DFT results

Q: What does DFT (PBEsol) give for a (112̄0) slab of ordered Si₀.₅Ge₀.₂₅Sn₀.₂₅ in #160 (4.1 Å film, hydrogen-capped)?
A: The EA is 2.97 eV.

Q: What does rev-vdW-DF2 give for a free-standing 2D crystal of SnO₂ (tin(IV) oxide) in #186 (2 layers) (remark: doubtful)?
A: The EA is 6.39 eV.
When SnO2 (P42/mnm) is measured, the electron affinity is 4.9 eV.

Q: What does optB86b-vdW give for a free-standing 2D crystal of BiSbSe₂Te?
A: The EA is 5.00 eV.

Task: estimate the HSE06+D3(BJ) result for a (112̄0) slab of GaAgSbCl in #160 (4.4 Å film).
Answer: EA 3.15 eV

Task: estimate the hybrid DFT (HSE06) result for a (112̄0) slab of BiAl₃AsSb in #156 (6.4 Å film).
Answer: EA 4.62 eV

Task: estimate the DFT (PBE) result for the (010) surface of InGaAlAs3 in Imm2 (10.4 Å film).
Answer: EA 4.16 eV

Q: What does rSCAN give for a (0 1 0) slab of ordered AlP₀.₂₅As₀.₇₅ in #8 (9.9 Å film)?
A: The EA is 3.81 eV.

Task: estimate the DFT (PBE) result for a sheet of Pb4SeS3 (remark: doubtful).
Answer: EA 2.91 eV